Calculated properties

| formula | symmetry | system | method | remark | result |
|---|---|---|---|---|---|
| BaFeTeO<sub>6</sub> | No. 149 | - | r2SCAN | doubtful: the run may have ended in a false, metastable or unconverged electronic or spin state | net moment 0.44 μB per atom |
| Mn3Pd7 | C2/m | (100) surface, 13.6 Å film | r2SCAN | not the ground state | net moment 1.45 μB per atom |
| NbRhPt<sub>3</sub> | No. 63 | - | r2SCAN | - | lattice constant a 3.920 Å; lattice constant b 20.03 Å; lattice constant c 3.889 Å; density 16.99 g/cm³; mean distance to the nearest neighbour 2.722 Å; shortest distance between two atoms 2.689 Å |
| MgSc2Hf | P4/mmm | (110) surface, 4.5 Å film | WC | - | work function 2.71 eV |
| Na<sub>2</sub>CdBrCl<sub>3</sub> | No. 38 | - | PBEsol | - | mean distance from Cl to its 4 nearest neighbours 2.743 Å |
| In3Al3P2Sb4 | P1 | neutral Sb vacancy (site 3 of 4), 24-atom cell, from the pure elements | r2SCAN | - | defect formation energy 2.35 eV |
| RbLiCl<sub>2</sub>(100) surface | No. 63 | 8.2 Å thick film | HSEsol | doubtful: it includes the strain energy of another functional's geometry | surface energy 0.21 J/m² |
| ZrRuIrAl | No. 216 | neutral Al-site vacancy, relative to the pure elements, supercell of 32 atoms | r2SCAN | - | defect formation energy 4.79 eV |